First-principles data

r2SCAN+rVV10 gives an O atom (in C4H12NO3Si; bonded to 2 O) of the adsorbed product of the step O-SiH2(NEt2)* + O3 → O-SiH(NEt2)(OOOH)* (earlier: SiH2(NEt2)2 binds at O-H and loses NEt2 as HNEt2) on OH-terminated α-cristobalite SiO2(101) bearing 4.9 single Si–OH groups per square nanometer (coverage = 0.61/nm2) (remark: the product may have lower forms) a shortest O-O bond distance of 1.40 angstrom, a max. O-O bond distance of 1.48 angstrom and a z coordinate relative to the highest non-hydrogen atom of the slab without adsorbate of 1.6 angstrom.